compound & space group & case & measured & theory & remark & mean electron mass [m_e] \\
\hline
anticotunnite lithium oxide & - & at 16 GPa & - & DFT-PBEsol & - & 1.00 \\
nitrogen (N) & P-1, No. 2 & -1.5% uniaxial strain along [010] & - & rev-vdW-DF2 & - & 1.35 \\
PbCd4Se5 & Imm2, No. 44 & - & - & mTASK & - & 0.46 \\
C6H6In2F2O4 & P-1, No. 2 & at 0.5 GPa & - & r2SCAN+D3(BJ) & - & 0.94 \\
BaIn2SnO6 & R-3, No. 148 & on the lattice of SrIn2SnO6 & - & DFT (LDA) & - & 0.32 \\
Hf2ZrTiO8 & C2/m & +0.5% biaxial strain in the (001) plane & - & DFT-r2SCAN & doubtful & 1.20 \\
Pb3Mg3S2Se4 & Cm & - & - & DFT-r2SCAN & - & 0.58 \\
C5H12Cl2N2Pd & P212121, No. 19 & at 4.5 GPa & - & rVV10 & doubtful & 6.75 \\
FeC6Si2N6 & P-3m1, No. 164 & - & - & SOGGA11 & doubtful & 2.13 \\
beta-tridymite silica & P63/mmc, No. 194 & +2.25% shear strain between [11-20] and [0001] & SiO2 (amorphous): electron mass = 0.5 m_e (film, tunnelling effective mass, thermally grown thin oxide, Fowler-Nordheim tunnelling) & mTASK & - & 0.58 \\
Fe4As3PSe4 & P-1, No. 2 & P-1 order with 50% unlike pairs & - & DFT-PBEsol & - & 2.68 \\